PBE predicts that monoclinic ordered GeS0.25Te0.25Se0.5 [Pm] (-1% biaxial strain parallel to (001)) has a calculated min. direct gap of 0.716 eV.
PBE predicts that tetragonal ordered GeZr0.5Ti0.5O3 [I4mm] has a calculated band gap of 1.6 eV.